Relaxed structures from a DFT study of vanadium (V, which isn't a vacancy) on Ge's site in Ge4SeS3 (P-1)

They can include metastable forms and reference structures, such as a clean host or a free molecule. Learned potentials proposed many of the starting structures, and made any amorphous part.

A periodic cell (Ge31S24Se8V, charge +3), relaxed in r2SCAN+rVV10 with forces of up to 0.15 eV/Å left:
64
Lattice="2.3529 -11.3034 -0.0003 -11.5463 -0.0593 -0.0006 -3.515 2.8268 -10.6645" pbc="T T T"
Ge -1.309 -7.461 -9.853
Ge -10.314 -4.418 -9.585
Ge -6.889 -7.379 -9.353
S -12.744 -4.98 -9.384
Ge -7.948 -1.75 -9.45
Ge -5.712 0.944 -9.378
Ge -2.21 -1.782 -9.277
Ge -11.495 1.058 -9.273
S -3.556 -7.932 -9.216
Ge -4.485 -4.634 -9.17
S -10.356 -2.074 -9.167
S -8.073 0.625 -9.059
S -9.285 -7.795 -9.028
S -4.528 -2.26 -8.902
S -13.861 0.555 -8.905
S -6.9 -4.979 -8.833
V -1.15 -4.961 -7.238
Se -0.777 -7.526 -7.139
S -10.268 -4.865 -7.097
S -5.21 0.65 -6.965
Se -6.303 -7.791 -6.901
S -3.453 -5.191 -6.914
Se -1.498 -2.555 -6.867
Se -7.515 -2.121 -6.896
S -10.93 0.609 -6.943
Ge -3.751 -7.595 -6.794
Ge -9.821 -7.273 -6.76
Ge -10.637 -1.785 -6.756
Ge -8.545 0.989 -6.656
Ge -2.91 1.099 -6.585
Ge -7.575 -4.572 -6.53
Ge -5.009 -1.753 -6.518
Ge -9.872 -9.537 -3.963
Ge -4.127 -9.527 -4.006
Ge -5.31 -3.894 -3.953
Ge -8.834 -1.148 -3.991
Ge -7.707 -6.803 -3.923
Ge -1.98 -6.695 -3.896
Ge -11.121 -3.829 -3.881
Ge -3.089 -1.099 -3.947
Se -10.993 -6.37 -3.763
S -7.511 -9.205 -3.653
S -1.761 -9.109 -3.701
Se -5.193 -6.406 -3.712
S -8.729 -3.544 -3.652
Se -12.13 -0.762 -3.7
Se -6.328 -0.755 -3.747
S -2.955 -3.485 -3.636
S -4.593 -9.192 -1.614
S 1.113 -9.115 -1.598
S -8.121 -6.352 -1.566
S -5.806 -3.54 -1.618
S -9.218 -0.728 -1.598
S -3.488 -0.657 -1.62
S -2.345 -6.312 -1.518
S -0.041 -3.45 -1.496
Ge -6.966 -9.614 -1.333
Ge -1.297 -9.54 -1.344
Ge 1.009 -6.675 -1.303
Ge -8.193 -3.917 -1.295
Ge -2.463 -3.868 -1.27
Ge -11.551 -1.114 -1.267
Ge -4.704 -6.803 -1.248
Ge -5.853 -1.114 -1.237

A periodic cell (Ge31S24Se8V, charge +1, atomic moments summing to 1.8 μB), relaxed in r2SCAN+rVV10:
64
Lattice="2.3529 -11.3034 -0.0003 -11.5463 -0.0593 -0.0006 -3.515 2.8268 -10.6645" pbc="T T T"
Ge -1.194 -7.405 -9.62
Ge -10.292 -4.558 -9.537
Ge -6.882 -7.393 -9.385
Ge -7.993 -1.761 -9.439
Ge -5.718 0.999 -9.379
S -12.689 -5.011 -9.295
Ge -2.199 -1.814 -9.278
Ge -11.489 0.999 -9.297
Ge -4.5 -4.664 -9.226
S -9.257 -7.863 -9.067
S -3.503 -7.882 -9.142
S -10.367 -2.166 -9.122
S -8.095 0.643 -9.066
S -4.555 -2.252 -9.001
S -6.939 -4.987 -8.923
S -13.867 0.548 -8.944
S -10.066 -4.974 -7.096
Se -0.681 -7.605 -7.04
S -3.696 -5.125 -6.955
V -1.263 -4.95 -7.023
S -10.943 0.594 -6.968
S -5.215 0.62 -6.99
Se -6.349 -7.79 -6.919
Se -7.522 -2.121 -6.911
Ge -9.712 -7.361 -6.752
Se -1.589 -2.42 -6.85
Ge -3.813 -7.499 -6.726
Ge -10.701 -1.815 -6.715
Ge -8.566 0.993 -6.678
Ge -7.578 -4.609 -6.6
Ge -4.999 -1.8 -6.645
Ge -2.908 1.053 -6.613
Ge -9.896 -9.54 -3.966
Ge -4.159 -9.5 -3.991
Ge -5.316 -3.857 -3.958
Ge -8.844 -1.116 -3.979
Ge -7.697 -6.777 -3.945
Ge -1.929 -6.677 -3.94
Ge -11.095 -3.858 -3.918
Ge -3.092 -1.082 -3.944
Se -10.942 -6.397 -3.755
S -7.531 -9.181 -3.653
S -1.785 -9.081 -3.715
Se -5.175 -6.381 -3.749
S -8.726 -3.519 -3.656
Se -12.125 -0.769 -3.721
Se -6.336 -0.727 -3.739
S -2.959 -3.468 -3.633
S -4.607 -9.163 -1.605
S 1.119 -9.124 -1.605
S -8.091 -6.347 -1.575
S -2.311 -6.29 -1.585
S -5.811 -3.513 -1.598
S -0.022 -3.469 -1.556
S -9.232 -0.704 -1.591
S -3.497 -0.627 -1.6
Ge -6.982 -9.587 -1.314
Ge -1.284 -9.507 -1.336
Ge -10.496 -6.758 -1.276
Ge -4.686 -6.744 -1.267
Ge -8.192 -3.919 -1.284
Ge -2.427 -3.862 -1.283
Ge -11.589 -1.116 -1.254
Ge -5.866 -1.085 -1.243

A periodic cell (Ge31S24Se8V, charge -1, atomic moments summing to 3 μB), relaxed in r2SCAN+rVV10:
64
Lattice="2.3529 -11.3034 -0.0003 -11.5463 -0.0593 -0.0006 -3.515 2.8268 -10.6645" pbc="T T T"
Ge -12.628 -7.462 -9.563
Ge -10.316 -4.612 -9.5
Ge -6.832 -7.399 -9.378
Ge -8.005 -1.787 -9.423
Ge -5.689 1.016 -9.37
Ge -2.18 -1.81 -9.31
Ge -11.481 1.025 -9.322
S -12.672 -5.068 -9.218
Ge -4.43 -4.701 -9.199
S -3.442 -7.873 -9.126
S -9.222 -7.846 -9.066
S -10.381 -2.185 -9.121
S -8.081 0.637 -9.072
S -4.547 -2.27 -9.019
S -13.861 0.585 -9.003
S -6.888 -5.011 -8.927
S -10.024 -4.986 -7.066
Se -0.642 -7.668 -6.985
S -10.935 0.619 -6.986
S -5.188 0.612 -6.989
Se -6.331 -7.806 -6.912
S -3.752 -5.116 -6.909
Se -1.638 -2.292 -6.863
Se -7.514 -2.149 -6.901
V -1.274 -4.878 -6.826
Ge -3.78 -7.482 -6.709
Ge -9.666 -7.378 -6.727
Ge -10.748 -1.801 -6.726
Ge -4.985 -1.811 -6.669
Ge -8.559 0.979 -6.695
Ge -7.542 -4.654 -6.587
Ge -2.849 1.032 -6.65
Ge -9.938 -9.517 -3.962
Ge -4.157 -9.478 -3.987
Ge -1.925 -6.667 -4.004
Ge -11.15 -3.872 -3.986
Ge -5.342 -3.828 -3.993
Ge -8.884 -1.113 -3.975
Ge -3.111 -1.079 -3.964
Ge -7.726 -6.731 -3.944
Se -5.196 -6.362 -3.754
Se -12.137 -0.758 -3.751
S -7.556 -9.149 -3.674
S -1.782 -9.097 -3.71
Se -10.935 -6.403 -3.741
S -8.736 -3.518 -3.686
S -2.964 -3.474 -3.655
Se -6.366 -0.716 -3.737
S -4.625 -9.154 -1.606
S 1.122 -9.137 -1.598
S -8.096 -6.332 -1.558
S -2.312 -6.299 -1.629
S -5.833 -3.513 -1.615
S -0.056 -3.503 -1.615
S -9.276 -0.691 -1.593
S -3.499 -0.654 -1.595
Ge -7.016 -9.568 -1.332
Ge -1.281 -9.526 -1.331
Ge -4.69 -6.722 -1.271
Ge -8.235 -3.903 -1.309
Ge -2.452 -3.883 -1.303
Ge -11.659 -1.142 -1.266
Ge 1.057 -6.697 -1.232
Ge -5.879 -1.096 -1.249

A periodic cell (Ge31S24Se8V, atomic moments summing to 2.6 μB), relaxed in r2SCAN+rVV10 with forces of up to 0.17 eV/Å left:
64
Lattice="2.3529 -11.3034 -0.0003 -11.5463 -0.0593 -0.0006 -3.515 2.8268 -10.6645" pbc="T T T"
Ge -1.13 -7.391 -9.602
Ge -10.318 -4.597 -9.521
Ge -6.874 -7.395 -9.378
Ge -8.023 -1.772 -9.425
Ge -5.7 1.016 -9.372
Ge -2.19 -1.806 -9.299
Ge -11.486 1.011 -9.327
S -12.671 -5.054 -9.233
Ge -4.479 -4.681 -9.214
S -9.249 -7.857 -9.086
S -3.478 -7.874 -9.122
S -10.396 -2.181 -9.116
S -8.087 0.643 -9.067
S -6.927 -4.989 -8.959
S -4.569 -2.257 -9.025
S -13.862 0.582 -9.011
S -10.015 -5 -7.083
Se -0.647 -7.637 -7.029
S -10.94 0.624 -6.992
S -5.184 0.619 -6.997
Se -6.357 -7.801 -6.916
S -3.798 -5.094 -6.925
Se -1.655 -2.294 -6.854
Se -7.52 -2.125 -6.917
V -1.308 -4.895 -6.839
Ge -9.693 -7.385 -6.749
Ge -3.829 -7.449 -6.727
Ge -10.774 -1.788 -6.723
Ge -4.99 -1.796 -6.678
Ge -8.574 0.992 -6.69
Ge -2.853 1.048 -6.667
Ge -7.557 -4.623 -6.632
Ge -9.918 -9.531 -3.966
Ge -4.167 -9.496 -3.989
Ge -11.11 -3.888 -3.958
Ge -5.315 -3.863 -3.977
Ge -8.869 -1.104 -3.977
Ge -3.084 -1.093 -3.971
Ge -7.7 -6.765 -3.947
Ge -1.902 -6.705 -3.945
S -1.789 -9.102 -3.701
Se -10.924 -6.414 -3.718
Se -5.18 -6.382 -3.738
S -8.748 -3.512 -3.676
Se -12.124 -0.754 -3.742
Se -6.354 -0.72 -3.733
S -7.55 -9.168 -3.648
S -2.956 -3.485 -3.647
S -4.612 -9.165 -1.598
S 1.137 -9.146 -1.591
S -8.077 -6.329 -1.57
S -2.297 -6.306 -1.594
S -5.805 -3.511 -1.609
S -0.017 -3.511 -1.603
S -9.258 -0.691 -1.589
S -3.49 -0.635 -1.609
Ge -6.994 -9.581 -1.302
Ge -1.264 -9.516 -1.316
Ge -4.676 -6.746 -1.253
Ge -8.193 -3.902 -1.295
Ge -2.411 -3.884 -1.294
Ge -11.627 -1.143 -1.26
Ge -10.457 -6.779 -1.206
Ge -5.856 -1.088 -1.242

A periodic cell (Ge31S24Se8V, charge +2, atomic moments summing to 1.1 μB), relaxed in r2SCAN+rVV10 with forces of up to 0.12 eV/Å left:
64
Lattice="2.3529 -11.3034 -0.0003 -11.5463 -0.0593 -0.0006 -3.515 2.8268 -10.6645" pbc="T T T"
Ge -1.245 -7.427 -9.77
Ge -10.328 -4.505 -9.53
Ge -6.866 -7.396 -9.372
Ge -7.971 -1.769 -9.441
Ge -5.714 0.976 -9.387
S -12.739 -5.006 -9.34
Ge -2.186 -1.786 -9.286
Ge -11.478 1.016 -9.304
S -3.508 -7.912 -9.174
Ge -4.47 -4.654 -9.193
S -9.24 -7.854 -9.075
S -10.351 -2.147 -9.139
S -8.073 0.622 -9.062
S -4.544 -2.251 -8.992
S -13.855 0.568 -8.966
S -6.91 -4.981 -8.901
Se -0.684 -7.611 -7.144
S -10.156 -4.965 -7.104
V -1.2 -4.943 -7.103
S -10.925 0.616 -6.969
S -5.19 0.612 -7.01
Se -6.313 -7.8 -6.914
S -3.618 -5.141 -6.928
Se -1.56 -2.405 -6.874
Se -7.494 -2.128 -6.921
Ge -9.74 -7.361 -6.77
Ge -3.768 -7.518 -6.74
Ge -10.699 -1.789 -6.722
Ge -8.551 0.992 -6.663
Ge -7.569 -4.602 -6.594
Ge -4.968 -1.797 -6.63
Ge -2.883 1.075 -6.637
Ge -9.896 -9.524 -3.963
Ge -4.15 -9.514 -3.998
Ge -5.312 -3.88 -3.969
Ge -8.844 -1.121 -3.989
Ge -3.096 -1.088 -3.954
Ge -7.71 -6.781 -3.94
Ge -1.956 -6.701 -3.925
Ge -11.122 -3.837 -3.925
Se -10.973 -6.376 -3.763
S -1.781 -9.107 -3.696
Se -5.195 -6.394 -3.707
S -8.749 -3.518 -3.653
Se -12.139 -0.746 -3.68
Se -6.339 -0.733 -3.714
S -7.533 -9.186 -3.644
S -2.957 -3.472 -3.618
S -4.606 -9.194 -1.603
S 1.111 -9.125 -1.595
S -8.098 -6.331 -1.573
S -5.808 -3.533 -1.615
S -9.236 -0.709 -1.593
S -3.493 -0.638 -1.611
S -2.315 -6.304 -1.547
S -0.032 -3.469 -1.541
Ge -6.984 -9.594 -1.315
Ge -1.29 -9.518 -1.324
Ge -10.5 -6.745 -1.284
Ge -8.193 -3.914 -1.288
Ge -2.438 -3.872 -1.267
Ge -4.68 -6.789 -1.248
Ge -11.564 -1.13 -1.248
Ge -5.851 -1.112 -1.221

A periodic cell (Ge31S24Se8V, charge +3), relaxed in r2SCAN+rVV10 with forces of up to 0.17 eV/Å left:
64
Lattice="2.3529 -11.3034 -0.0003 -11.5463 -0.0593 -0.0006 -3.515 2.8268 -10.6645" pbc="T T T"
Ge -6.842 -7.191 -9.879
Ge -4.553 -4.526 -9.593
Ge -2.422 -1.663 -9.641
Ge -7.995 -1.811 -9.428
Ge -11.655 1.131 -9.393
Ge -10.065 -4.68 -9.277
Ge -5.596 0.839 -9.285
S -6.898 -4.934 -9.156
S -2.87 -8.053 -9.073
S -9.734 -7.754 -9.07
S -10.366 -2.286 -9.094
S -4.683 -2.153 -9.124
S -8.012 0.607 -9.101
S -12.354 -5.556 -9.046
S -14.064 0.941 -8.995
V -12.111 -7.817 -8.803
Se -6.299 -7.777 -7.305
S -3.875 -5.075 -7.207
Se -1.777 -2.138 -7.139
S -10.992 0.684 -7.111
Ge -3.814 -7.441 -6.864
S -9.627 -5.021 -6.908
Se -7.504 -2.186 -6.925
S -5.181 0.537 -6.885
Ge -1.591 -4.658 -6.809
Ge -10.831 -1.73 -6.774
Ge -8.595 1.049 -6.794
Ge -9.51 -7.379 -6.679
Ge -7.232 -4.686 -6.688
Ge -5.012 -1.882 -6.668
Ge -2.86 0.859 -6.584
Se -0.57 -7.781 -6.51
Ge -7.718 -6.783 -3.951
Ge -5.312 -3.869 -4.004
Ge -8.841 -1.147 -4.011
Ge -3.073 -1.094 -3.996
Ge -9.981 -9.492 -3.918
Ge -4.162 -9.535 -3.929
Ge -11.08 -3.863 -3.931
Ge -1.979 -6.68 -3.786
Se -5.191 -6.406 -3.803
Se -12.135 -0.726 -3.785
S -7.592 -9.169 -3.685
S -8.706 -3.549 -3.657
S -2.932 -3.487 -3.709
Se -6.336 -0.752 -3.736
Se -10.999 -6.366 -3.586
S -1.827 -9.107 -3.494
S -4.701 -9.168 -1.567
S -8.078 -6.357 -1.582
S -5.767 -3.563 -1.621
S -0.044 -3.423 -1.568
S -9.269 -0.691 -1.646
S -3.464 -0.685 -1.619
S 1.11 -9.14 -1.508
S -2.383 -6.268 -1.479
Ge -7.098 -9.589 -1.353
Ge -4.788 -6.718 -1.272
Ge -8.157 -3.908 -1.318
Ge -2.458 -3.807 -1.311
Ge -5.86 -1.166 -1.278
Ge -11.646 -1.065 -1.319
Ge -1.218 -9.642 -1.246
Ge -10.413 -6.779 -1.175

A periodic cell (Ge31S24Se8V, charge +1, atomic moments summing to 1.8 μB), relaxed in r2SCAN+rVV10 with forces of up to 0.11 eV/Å left:
64
Lattice="2.3529 -11.3034 -0.0003 -11.5463 -0.0593 -0.0006 -3.515 2.8268 -10.6645" pbc="T T T"
V -1.354 -7.149 -9.952
Ge -6.782 -7.456 -9.407
Ge -10.311 -4.611 -9.429
Ge -4.53 -4.593 -9.356
Ge -13.742 -1.867 -9.382
Ge -8.005 -1.804 -9.413
Ge -5.715 1.043 -9.426
Ge -11.361 0.937 -9.308
S -3.514 -7.817 -9.207
S -12.727 -4.941 -9.212
S -9.117 -7.929 -9.094
S -6.902 -5.032 -9.058
S -10.385 -2.209 -9.084
S -4.597 -2.181 -9.072
S -13.774 0.53 -9.108
S -8.082 0.614 -9.083
Se -0.592 -7.741 -7.603
S -9.801 -5.054 -7.07
S -5.16 0.671 -7.072
S -3.972 -5.031 -7.007
Se -6.277 -7.826 -6.907
Se -7.51 -2.167 -6.915
Se -1.727 -2.14 -6.884
S -10.877 0.573 -6.944
Ge -9.743 -7.444 -6.815
Ge -3.754 -7.424 -6.813
Ge -1.592 -4.689 -6.806
Ge -2.812 1.137 -6.832
Ge -7.419 -4.705 -6.71
Ge -10.744 -1.839 -6.703
Ge -4.99 -1.735 -6.718
Ge -8.49 0.954 -6.703
Ge -5.315 -3.864 -3.959
Ge -8.82 -1.173 -4.008
Ge -9.889 -9.554 -3.861
Ge -4.195 -9.509 -3.897
Ge -7.72 -6.791 -3.903
Ge -1.966 -6.707 -3.887
Ge -11.096 -3.892 -3.916
Ge -3.07 -1.072 -3.942
Se -10.99 -6.424 -3.674
Se -5.203 -6.4 -3.723
Se -6.329 -0.733 -3.717
S -1.826 -9.104 -3.591
S -8.716 -3.563 -3.639
S -2.943 -3.472 -3.636
Se -12.104 -0.748 -3.592
S -7.548 -9.196 -3.504
S -5.786 -3.537 -1.588
S -9.168 -0.771 -1.6
S -3.492 -0.664 -1.581
S -4.707 -9.17 -1.5
S -8.077 -6.347 -1.545
S -2.352 -6.276 -1.54
S -0.041 -3.434 -1.513
S 1.133 -9.14 -1.438
Ge -8.169 -3.922 -1.268
Ge -2.462 -3.843 -1.265
Ge -7.019 -9.723 -1.209
Ge -1.314 -9.573 -1.218
Ge -10.448 -6.723 -1.157
Ge -4.744 -6.715 -1.215
Ge -11.496 -1.123 -1.165
Ge -5.855 -1.126 -1.22

A periodic cell (Ge31S24Se8V, charge -1, atomic moments summing to 1.9 μB), relaxed in r2SCAN+rVV10 with forces of up to 0.11 eV/Å left:
64
Lattice="2.3529 -11.3034 -0.0003 -11.5463 -0.0593 -0.0006 -3.515 2.8268 -10.6645" pbc="T T T"
V -1.375 -7.141 -10.081
Ge -10.342 -4.615 -9.463
Ge -5.7 1.08 -9.477
Ge -6.772 -7.479 -9.423
Ge -13.719 -1.877 -9.393
Ge -8.002 -1.799 -9.432
Ge -4.484 -4.645 -9.337
Ge -11.352 0.928 -9.309
S -3.537 -7.848 -9.195
S -12.712 -4.931 -9.196
S -9.111 -7.94 -9.103
S -6.875 -5.049 -9.064
S -10.379 -2.195 -9.086
S -4.571 -2.222 -9.072
S -13.754 0.528 -9.108
S -8.092 0.607 -9.094
Se -0.6 -7.741 -7.582
S -9.787 -5.065 -7.099
S -5.134 0.654 -7.103
S -3.935 -5.064 -7.006
Se -6.281 -7.85 -6.916
Se -7.493 -2.179 -6.928
Se -1.713 -2.147 -6.891
S -10.875 0.566 -6.938
Ge -9.763 -7.473 -6.828
Ge -3.735 -7.48 -6.801
Ge -1.543 -4.714 -6.793
Ge -2.78 1.159 -6.838
Ge -7.422 -4.725 -6.725
Ge -10.739 -1.846 -6.71
Ge -4.968 -1.733 -6.729
Ge -8.489 0.942 -6.719
Ge -8.84 -1.146 -3.976
Ge -4.197 -9.486 -3.885
Ge -7.718 -6.818 -3.864
Ge -1.952 -6.712 -3.925
Ge -5.304 -3.873 -3.922
Ge -11.138 -3.845 -3.874
Ge -3.051 -1.063 -3.895
Ge -9.956 -9.503 -3.843
Se -10.971 -6.402 -3.76
S -1.797 -9.115 -3.663
Se -5.195 -6.41 -3.697
S -8.725 -3.541 -3.652
Se -6.334 -0.73 -3.741
S -2.929 -3.471 -3.605
Se -12.103 -0.692 -3.495
S -7.614 -9.204 -3.405
S -2.304 -6.332 -1.56
S -5.801 -3.525 -1.573
S -9.118 -0.799 -1.558
S -3.526 -0.635 -1.562
S -4.619 -9.198 -1.527
S 1.026 -9.041 -1.471
S -8.126 -6.317 -1.539
S -0.007 -3.519 -1.523
Ge -1.402 -9.51 -1.274
Ge -8.202 -3.894 -1.29
Ge -4.688 -6.818 -1.198
Ge 1.006 -6.563 -1.231
Ge -2.361 -3.893 -1.242
Ge -5.889 -1.101 -1.239
Ge -7.221 -9.823 -1.084
Ge -11.446 -0.88 -1.052

A periodic cell (Ge31S24Se8V, charge -1, atomic moments summing to 3 μB), relaxed in r2SCAN+rVV10 with forces of up to 0.13 eV/Å left:
64
Lattice="2.3529 -11.3034 -0.0003 -11.5463 -0.0593 -0.0006 -3.515 2.8268 -10.6645" pbc="T T T"
V -1.323 -7.198 -10.055
Ge -6.76 -7.482 -9.388
Ge -10.318 -4.615 -9.404
Ge -13.727 -1.856 -9.391
Ge -7.998 -1.799 -9.413
Ge -5.703 1.046 -9.4
Ge -4.486 -4.64 -9.346
Ge -11.377 0.94 -9.318
S -3.526 -7.872 -9.168
S -12.687 -4.939 -9.18
S -9.115 -7.931 -9.103
S -6.874 -5.044 -9.067
S -10.37 -2.209 -9.083
S -4.575 -2.214 -9.081
S -13.79 0.559 -9.113
S -8.083 0.611 -9.082
Se -0.6 -7.757 -7.497
S -9.77 -5.06 -7.05
S -3.943 -5.061 -7.013
S -5.149 0.633 -7.041
Se -6.311 -7.857 -6.873
Se -7.488 -2.195 -6.926
Se -1.732 -2.132 -6.895
S -10.895 0.574 -6.941
Ge -9.751 -7.472 -6.812
Ge -3.759 -7.477 -6.79
Ge -1.55 -4.702 -6.796
Ge -2.787 1.13 -6.804
Ge -7.396 -4.736 -6.714
Ge -10.752 -1.832 -6.697
Ge -4.953 -1.763 -6.712
Ge -8.507 0.93 -6.688
Ge -5.327 -3.839 -3.963
Ge -8.842 -1.12 -4.016
Ge -9.916 -9.517 -3.852
Ge -4.178 -9.476 -3.935
Ge -7.716 -6.799 -3.903
Ge -1.974 -6.709 -3.909
Ge -11.126 -3.835 -3.919
Ge -3.074 -1.041 -3.933
Se -10.991 -6.393 -3.707
Se -5.199 -6.382 -3.711
S -8.729 -3.528 -3.672
Se -6.32 -0.704 -3.739
S -1.782 -9.111 -3.64
S -2.948 -3.456 -3.646
Se -12.088 -0.72 -3.604
S -7.557 -9.195 -3.48
S -8.104 -6.333 -1.551
S -5.796 -3.534 -1.588
S -9.18 -0.772 -1.594
S -3.509 -0.659 -1.562
S -4.688 -9.207 -1.525
S 1.077 -9.107 -1.458
S -2.348 -6.288 -1.542
S -0.021 -3.419 -1.512
Ge -8.191 -3.902 -1.304
Ge -2.442 -3.843 -1.27
Ge -7.059 -9.722 -1.159
Ge -1.368 -9.555 -1.246
Ge -4.737 -6.763 -1.205
Ge -10.488 -6.692 -1.196
Ge -5.883 -1.1 -1.232
Ge -11.525 -1.072 -1.149

A periodic cell (Ge31S24Se8V, charge -3), relaxed in r2SCAN+rVV10 with forces of up to 0.23 eV/Å left:
64
Lattice="2.3529 -11.3034 -0.0003 -11.5463 -0.0593 -0.0006 -3.515 2.8268 -10.6645" pbc="T T T"
V -1.388 -7.101 -10.124
Ge -10.338 -4.678 -9.498
Ge -5.654 1.097 -9.533
Ge -6.69 -7.522 -9.404
Ge -13.662 -1.939 -9.406
Ge -7.991 -1.813 -9.438
Ge -4.447 -4.683 -9.328
Ge -11.293 0.884 -9.314
S -3.53 -7.852 -9.229
S -12.704 -4.908 -9.228
S -9.027 -7.992 -9.075
S -6.838 -5.086 -9.054
S -4.525 -2.252 -9.069
S -10.35 -2.218 -9.077
S -13.689 0.474 -9.109
S -8.073 0.584 -9.098
Se -0.61 -7.753 -7.674
S -9.746 -5.086 -7.116
S -5.09 0.635 -7.145
S -3.875 -5.106 -7.006
Se -6.23 -7.882 -6.878
Ge -9.779 -7.5 -6.857
Se -7.456 -2.206 -6.936
Se -1.677 -2.186 -6.882
S -10.84 0.552 -6.936
Ge -2.739 1.155 -6.874
Ge -3.68 -7.532 -6.813
Ge -1.479 -4.747 -6.796
Ge -7.392 -4.755 -6.72
Ge -10.702 -1.855 -6.698
Ge -4.927 -1.742 -6.737
Ge -8.446 0.906 -6.716
Ge -4.204 -9.431 -3.877
Ge -7.75 -6.841 -3.865
Ge -1.951 -6.707 -3.95
Ge -11.206 -3.83 -3.877
Ge -5.356 -3.84 -3.932
Ge -8.918 -1.085 -3.909
Ge -3.039 -1.037 -3.897
Ge -9.995 -9.485 -3.762
Se -10.976 -6.408 -3.79
Se -6.371 -0.69 -3.757
S -1.79 -9.103 -3.689
Se -5.226 -6.372 -3.701
S -8.778 -3.506 -3.659
S -2.979 -3.456 -3.637
Se -12.126 -0.659 -3.412
S -7.675 -9.188 -3.346
S -4.625 -9.176 -1.564
S -8.163 -6.283 -1.558
S -2.317 -6.323 -1.59
S -0.056 -3.565 -1.565
S -5.837 -3.504 -1.588
S -3.557 -0.604 -1.581
S -9.15 -0.775 -1.525
Ge -1.421 -9.456 -1.288
S 0.987 -9.024 -1.342
Ge 0.962 -6.533 -1.257
Ge -8.254 -3.872 -1.313
Ge -2.359 -3.874 -1.288
Ge -5.915 -1.065 -1.27
Ge -4.69 -6.861 -1.228
Ge -7.467 -9.852 -0.901
Ge -11.471 -0.641 -0.876

A periodic cell (Ge31S24Se8V, charge -3, atomic moments summing to 3 μB), relaxed in r2SCAN+rVV10:
64
Lattice="2.3529 -11.3034 -0.0003 -11.5463 -0.0593 -0.0006 -3.515 2.8268 -10.6645" pbc="T T T"
V -1.496 -7.063 -10.095
Ge -6.768 -7.498 -9.394
Ge -4.468 -4.671 -9.372
Ge -10.311 -4.637 -9.418
Ge -13.694 -1.89 -9.385
Ge -8.009 -1.798 -9.423
Ge -5.687 1.07 -9.442
Ge -11.371 0.943 -9.335
S -12.673 -4.865 -9.153
S -9.134 -7.932 -9.101
S -3.594 -7.902 -9.138
S -6.867 -5.061 -9.063
S -10.366 -2.203 -9.069
S -4.552 -2.242 -9.078
S -13.767 0.538 -9.109
S -8.099 0.596 -9.086
Se -0.626 -7.746 -7.549
S -5.116 0.614 -7.067
S -9.738 -5.077 -7.041
S -3.912 -5.085 -7.038
Se -6.339 -7.86 -6.878
Se -7.475 -2.201 -6.926
Se -1.716 -2.127 -6.871
S -10.884 0.577 -6.949
Ge -9.778 -7.49 -6.797
Ge -3.774 -7.497 -6.772
Ge -1.517 -4.715 -6.788
Ge -2.763 1.148 -6.817
Ge -7.376 -4.743 -6.699
Ge -10.745 -1.825 -6.69
Ge -4.947 -1.775 -6.723
Ge -8.505 0.925 -6.703
Ge -1.926 -6.741 -4.001
Ge -4.113 -9.473 -3.944
Ge -7.744 -6.844 -3.852
Ge -5.318 -3.861 -3.918
Ge -11.153 -3.845 -3.897
Ge -8.877 -1.065 -3.869
Ge -3.031 -1.052 -3.882
Ge -9.975 -9.501 -3.85
S -1.695 -9.136 -3.771
Se -10.955 -6.424 -3.843
Se -6.322 -0.726 -3.77
Se -5.208 -6.398 -3.717
S -8.736 -3.499 -3.678
S -2.933 -3.476 -3.622
Se -12.099 -0.681 -3.478
S -7.654 -9.204 -3.358
S -4.43 -9.239 -1.624
S -8.173 -6.278 -1.552
S -2.298 -6.346 -1.612
S 0.044 -3.689 -1.571
S -5.822 -3.514 -1.576
S -3.53 -0.611 -1.561
S 0.97 -8.992 -1.497
S -9.083 -0.792 -1.496
Ge -1.453 -9.466 -1.346
Ge -4.651 -6.925 -1.258
Ge 0.936 -6.48 -1.29
Ge -8.241 -3.854 -1.324
Ge -2.291 -3.925 -1.282
Ge -5.901 -1.07 -1.272
Ge -7.346 -9.795 -0.953
Ge -11.467 -0.763 -0.926

A periodic cell (Ge31S24Se8V, charge -3, atomic moments summing to 2 μB), relaxed in r2SCAN+rVV10:
64
Lattice="2.3529 -11.3034 -0.0003 -11.5463 -0.0593 -0.0006 -3.515 2.8268 -10.6645" pbc="T T T"
V -1.401 -7.015 -10.087
Ge -5.685 1.027 -9.455
Ge -6.78 -7.458 -9.422
Ge -4.456 -4.657 -9.364
Ge -10.316 -4.618 -9.427
Ge -13.669 -1.922 -9.374
Ge -7.982 -1.804 -9.43
Ge -11.366 0.932 -9.331
S -3.518 -7.906 -9.208
S -9.122 -7.928 -9.113
S -12.693 -4.824 -9.113
S -10.349 -2.188 -9.062
S -4.541 -2.244 -9.06
S -13.762 0.531 -9.12
S -8.089 0.601 -9.09
S -6.86 -5.035 -9.044
Se -0.604 -7.719 -7.562
S -9.75 -5.043 -7.053
S -5.098 0.617 -7.069
S -3.908 -5.081 -7.031
Se -6.283 -7.852 -6.921
Se -7.469 -2.184 -6.918
S -10.858 0.584 -6.94
Ge -9.762 -7.455 -6.819
Ge -3.723 -7.495 -6.824
Se -1.717 -2.109 -6.849
Ge -2.754 1.161 -6.839
Ge -7.377 -4.722 -6.681
Ge -1.515 -4.679 -6.73
Ge -10.723 -1.821 -6.67
Ge -4.931 -1.772 -6.696
Ge -8.484 0.937 -6.705
Ge -1.942 -6.742 -3.987
Ge -4.16 -9.471 -3.897
Ge -7.746 -6.83 -3.867
Se -10.963 -6.443 -3.859
Ge -11.17 -3.871 -3.92
Ge -5.332 -3.857 -3.948
Ge -8.897 -1.102 -3.925
Ge -3.033 -1.075 -3.903
Ge -9.981 -9.531 -3.838
S -1.753 -9.139 -3.721
Se -5.22 -6.392 -3.728
S -8.747 -3.508 -3.672
Se -6.356 -0.716 -3.742
S -2.943 -3.489 -3.638
Se -12.105 -0.705 -3.451
S -7.649 -9.215 -3.411
S -4.558 -9.211 -1.568
S -2.308 -6.357 -1.61
S -8.168 -6.281 -1.557
S 0.043 -3.739 -1.59
S -5.818 -3.523 -1.587
S -3.534 -0.635 -1.567
S 0.989 -8.984 -1.467
S -9.153 -0.807 -1.505
Ge -1.411 -9.491 -1.304
Ge 0.926 -6.445 -1.289
Ge -8.234 -3.861 -1.308
Ge -2.294 -3.925 -1.284
Ge -4.675 -6.872 -1.244
Ge -5.896 -1.096 -1.25
Ge -7.382 -9.899 -1.049
Ge -11.526 -0.802 -0.865
